compound, space group, method, bulk modulus [GPa]
Co2TaO4, "Imma, No. 74", PET-OMat-S (machine-learned potential), 143